Simulation summary

According to G0W0@r2SCAN, rhombohedral Ca3V2O8 (R-3m) has a theoretical least direct gap by G0W0 with spin-orbit coupling of 6.09 eV and a theoretical excess of the least direct gap over the band gap by G0W0 with spin-orbit coupling of 0.25 eV.